Calculated properties

[HSE] interstitial H near the a-Al2O3/a-SiO2 interface, d = 1.5 Å from interface 1 into a-Al2O3, bonding: 1 O (q = +1), 2 Al (q = -1) (remark: one site in one model; the H stays a proton, with its electrons on the stack's own atoms; this method missed its lab check): isotropic Al-27 hyperfine coupling of the atom with the most spin (charge state 0) = 1107.0 MHz
[HSE] single arsenic vacancy near the interface of fully strained In0.5Al0.5As on (001)-oriented In0.5Ga0.5As, 0.7 Å into the In0.5Ga0.5As from interface 1, at a site bonded to 1 Al + 1 Ga + 2 In (remark: one site in one model; this method missed its lab check): isotropic Al-27 hyperfine coupling of the atom with the most spin (charge state -2) = 254.3 MHz